Formula & Space group & Functional & Result \\
\hline
Ba2ScSbS6 & Fm-3m & GGA-PBE & electronic density of states near the Fermi level (within about 0.2 eV) 0.192 states/eV per atom \\
trigonal Ti$_{2}$CN & P$\bar{3}$m1 & r2SCAN+rVV10 & computed bandgap 0.0 eV \\